{"compound": "quartz (silica)", "space_group": "P3₂21", "system": "Ga substituting for Si next to S substituting for O (GaSi–SO), charge +1, atom: S with 1 O at 1.65 Å, 1 Si at 2.25 Å and 1 Ga at 2.34 Å, part of the defect", "method": "r2SCAN ΔSCF", "remark": "such values missed their lab check, which had only other elements", "S 2p core-level shift with respect to S_O in the 0 charge state [eV]": 3.82, "initial-state contribution to the S 2p core-level shift relative to substitutional S on the O site in charge state 0 [eV]": 4.14, "final-state screening term in ΔEB(S 2p) relative to S_O(q = 0) [eV]": -0.32}